First-principles data

Task: estimate the RPBE at r2SCAN's lattice result for a complex of substitutional Si and substitutional N (SiC–NC) in cubic diamond (carbon) (defect charge 0, Cs point symmetry).
Answer: mean distance from N to 2 C neighbours (for the defect's N) 1.440 Å